Se on C's site in 4H-SiC in P63mc (4H polytype, hexagonal (h) C site, charge +2) was studied in HSE06 (partly with r2SCAN force constants) + T-matrix (remark: not checked against measurements; the defect's scattering is probably a little low; a weak resonance can come from the cell's size), where its phonon-scattering resonance frequency f_res equals 5.3 THz. Within HSE06 (partly with r2SCAN force constants) + T-matrix, Ga_C in diamond (C) (in the q = -1 charge state) (remark: not checked against measurements) is found to have a phonon-scattering resonance frequency f_res of 8.4 THz.